Computed values

crystal, functional, maximum p-type thermoelectric figure of merit at 600 K (κL scaled from 300 K)
sulvanite copper niobium selenide, "derived from AMSET without the carriers' screening of phonons (r²SCAN's bands fitted to HSE06's, with spin-orbit coupling), and from the phonons' Boltzmann equation (r²SCAN+rVV10)", 0.526